Simulation summary

We ran optB88-vdW//rev-vdW-DF2 on the reaction N2H4* → NH2NH* + H* on Ir(111) precovered with 1.9 acac per nm² (1.61 nm² cell, acac: acetylacetonate) (remark: the same calculation in rev-vdW-DF2 missed its lab check on clean surfaces' barriers) and found that its transition-state energy relative to the adsorbed reactant is 0.76 eV and its reverse activation barrier from the separately adsorbed products is 0.75 eV. When the reaction chd* → cyclo[CH2CHCHCHCHCH]* + H* on Ru(0001) precovered with 5.9 CH3 per nm² (1.02 nm² cell, chd: 1,3-cyclohexadiene) is calculated with r2SCAN+rVV10//rev-vdW-DF2 (remark: the same calculation in rev-vdW-DF2 missed its lab check on clean surfaces' barriers), the transition-state energy relative to the adsorbed reactant is 0.29 eV and the TS energy shift, covered minus clean surface, gas-referenced is 1.63 eV. When the reaction MoO2I2* → MoO2I* + I* on Mo(110) precovered with 10.7 CO per nm² (1.12 nm² cell) is calculated with r2SCAN+rVV10//rev-vdW-DF2 (remark: the same calculation in rev-vdW-DF2 missed its lab check on clean surfaces' barriers; the layer rearranges into a higher form than its reference, and a lower one may exist; the barrier may be too high, as the path starts above the reactants' lowest state; the saddle has no imaginary mode on a rigid slab), the transition-state energy relative to the adsorbed reactant is 1.45 eV.